crystal; space group; method; net magnetization [μB per atom]
γ-ferrous orthosilicate; -; r²SCAN+U; 0.00
tetragonal intermetallic MnCu; P4/mmm; r2SCAN; 0.00